Simulation summary

## Σ11 (113)[1-10] symmetric tilt grain boundary in CsCl-type NiAl
LAK + Landauer transport results
remark: the same calculation in r2SCAN missed its lab check on pure metals' clean boundaries
resistance-area product: 0.531 fΩ m²
electron reflection coefficient R (mean): 35.0 %
areal Landauer conductance: 0.6599 ×10¹⁵ S/m²